According to r2SCAN meta-GGA, ordered Sn0.5Si0.5O2 (P321) (remark: doubtful: it includes the strain energy of another functional's geometry) has an E_f of -2.20 eV atom⁻¹.